With GGA-PBEsol, we obtain for VTi$_2$HfO$_8$ (space group P$\bar{4}$m2, No. 115) (under biaxial strain of +2.4% in the (001) plane) (remark: doubtful) an energy relative to the unstrained structure of 12.30 meV atom⁻¹. Calculations on TiO2-II (space group Pbcn) (-1.5% uniaxial strain along [001], other dimensions held) with GFN1-xTB (tight binding) yield an energy relative to the unstrained structure of 1.956 meV atom⁻¹ and an axial stress under uniaxial loading (tensile positive) of -4.662 GPa. With rev-vdW-DF2, we obtain for Pt4S3Se4Te (space group Pm) (+2% biaxial strain in the (001) plane) an energy relative to the unstrained structure of 4.599 meV atom⁻¹ and a direction-averaged in-plane stress σ$_{ip}$ (positive for tension) of 1.735 GPa. Calculations on MgAl3 (space group Cmmm) (+3% biaxial strain in the (001) plane) with r²SCAN (remark: doubtful) yield an energy relative to the unstrained structure of 9.867 meV atom⁻¹. Calculations on GeSi$_2$O$_6$ (space group C2, No. 5) ((001) plane strained biaxially by +2%, remaining dimensions unchanged) with GGA-PBEsol yield an energy relative to the unstrained structure of 1.791 meV atom⁻¹ and a direction-averaged in-plane stress σ$_{ip}$ (positive for tension) of 1.480 GPa. With GGA-PBEsol, we obtain for AlIn$_6$As$_5$Sb$_2$ (space group Cm, No. 8) (uniaxially strained by +0.5% along [010]) an energy relative to the unstrained structure of 0.153 meV atom⁻¹ and an axial stress under uniaxial loading (tensile positive) of 0.345 GPa. Calculations on Al$_2$IrTa (space group I$\bar{4}$m2, No. 119) (uniaxially strained by -2.4% along [110]) with MACE-MPA-0 (machine-learned potential) yield an energy relative to the unstrained structure of 6.417 meV atom⁻¹ and an axial stress under uniaxial loading (tensile positive) of -5.773 GPa. With PW91, we obtain for ZnSiO$_3$ (space group C2/m, No. 12) (uniaxially strained by -2.25% along [010]) an energy relative to the unstrained structure of 4.748 meV atom⁻¹ and an axial stress under uniaxial loading (tensile positive) of -6.889 GPa. Calculations on HfTiO4 (space group P-421m) (-2.4% biaxial strain in the (110) plane, other dimensions held) with GGA-PBE (remark: doubtful) yield an energy relative to the unstrained structure of 26.70 meV atom⁻¹. With GGA-PBE, we obtain for a sheet of PtSe2 (-1.5% biaxial strain in its plane) an energy relative to the unstrained structure of 5.118 meV atom⁻¹ and a mean in-plane 2D stress (positive = tensile) of -1.358 N/m. With GGA-PBEsol, we obtain for cuprite (Cu$_2$O) (uniaxially strained by +3% along [110]) an energy relative to the unstrained structure of 0.361 meV atom⁻¹. With SevenNet-l3i5 (machine-learned potential), we obtain for a 2D slab of SnNbSe$_2$Te$_2$ (under an in-plane biaxial strain of +4.8%) an energy relative to the unstrained structure of 23.10 meV atom⁻¹ and a mean in-plane 2D stress (positive = tensile) of 1.442 N/m. With GGA-PBE, we obtain for In$_7$PAs$_3$Sb$_3$ (space group Imm2, No. 44) (under biaxial strain of -2% in the (001) plane) an energy relative to the unstrained structure of 5.167 meV atom⁻¹ and a direction-averaged in-plane stress σ$_{ip}$ (positive for tension) of -1.320 GPa. With DFT-LDA, we obtain for TiZrPb$_2$O$_6$ (space group Pmm2, No. 25) (under biaxial strain of +1% in the (010) plane) an energy relative to the unstrained structure of 1.770 meV atom⁻¹ and a direction-averaged in-plane stress σ$_{ip}$ (positive for tension) of 2.066 GPa. Calculations on CsNiCl3-type CdCsBr$_3$ (uniaxially strained by -1% along [11$\bar{2}$0]) with PET-OMAD-S (machine-learned potential) yield an energy relative to the unstrained structure of 0.248 meV atom⁻¹ and an axial stress under uniaxial loading (tensile positive) of -0.242 GPa. Calculations on CrTi$_2$N$_3$ (space group Immm, No. 71) ((001) plane strained biaxially by +1.6%, remaining dimensions unchanged) with GGA-PBEsol (remark: doubtful) yield an energy relative to the unstrained structure of 8.795 meV atom⁻¹. Calculations on Pd$_6$GeSi$_2$ (space group P$\bar{6}$2m, No. 189) ((0001) plane strained biaxially by +3%, remaining dimensions unchanged) with MACE-MPA-0 (machine-learned potential) yield an energy relative to the unstrained structure of 28.68 meV atom⁻¹ and a direction-averaged in-plane stress σ$_{ip}$ (positive for tension) of 9.521 GPa. Calculations on SnTl$_2$Te$_3$ (space group C2/m, No. 12) (under biaxial strain of +2.4% in the (001) plane) with rev-vdW-DF2 yield an energy relative to the unstrained structure of 5.179 meV atom⁻¹ and a direction-averaged in-plane stress σ$_{ip}$ (positive for tension) of 0.926 GPa. Calculations on ordered Hf$_{0.25}$Ti$_{0.75}$Si (space group P2$_1$/m, No. 11) ((001) plane strained biaxially by +3%, remaining dimensions unchanged) with MACE-MPA-0 (machine-learned potential) yield an energy relative to the unstrained structure of 29.30 meV atom⁻¹ and a direction-averaged in-plane stress σ$_{ip}$ (positive for tension) of 9.451 GPa. With rev-vdW-DF2, we obtain for InPO$_3$ (space group R3m, No. 160) (uniaxially strained by -0.75% along [11$\bar{2}$0]) an energy relative to the unstrained structure of 0.327 meV atom⁻¹ and an axial stress under uniaxial loading (tensile positive) of -0.907 GPa. With MACE-MPA-0 (machine-learned potential), we obtain for Sn$_2$Fe$_5$MnGe$_2$ (space group Cm, No. 8) (uniaxial [100] strain of +3%, laterally clamped) an energy relative to the unstrained structure of 6.262 meV atom⁻¹ and an axial stress under uniaxial loading (tensile positive) of 4.221 GPa. With MACE-MPA-0 (machine-learned potential), we obtain for PbCsBrCl$_2$ (space group P4/mmm, No. 123) (under biaxial strain of -3% in the (100) plane) an energy relative to the unstrained structure of 12.02 meV atom⁻¹ and a direction-averaged in-plane stress σ$_{ip}$ (positive for tension) of -1.715 GPa. With PET-OMat-S (machine-learned potential), we obtain for a sheet of Bi2Sb4Se6Te3 (-1.2% biaxial strain in its plane) an energy relative to the unstrained structure of 1.923 meV atom⁻¹ and a mean in-plane 2D stress (positive = tensile) of -0.836 N/m. Calculations on a 2D slab of Bi$_3$SbTe$_6$ (uniaxial strain ε$_{xx}$ = +1%, x ∥ shortest lattice vector) with r²SCAN yield an energy relative to the unstrained structure of 0.434 meV atom⁻¹ and a uniaxial stress (tension positive) of 0.484 N/m.